compound & space group & method & result \\
\hline
As₄Hg₃O₈ & No. 14 & r2SCAN+rVV10 & atomic volume 16.9 Å³ per atom \\
bismuth sesquioxide (Bi₂O₃) & No. 220 & a fit to the RPA's screening (on r2SCAN's bands) & range-separation parameter μ 1.19 Å⁻¹ \\
Bi₂Li & No. 58 & DFT-r2SCAN & total magnetic moment per atom 0.00 Bohr magnetons per atom \\
CrFeN₄W₂ & No. 11 & DFT-r2SCAN & highest magnetic moment on any atom 3.24 μ_B; spontaneous magnetization 0.00 T; unsigned degree of spin polarisation at EF 0.00 %; ferromagnetic stabilization energy relative to the lowest competing magnetic order -142 meV per magnetic atom \\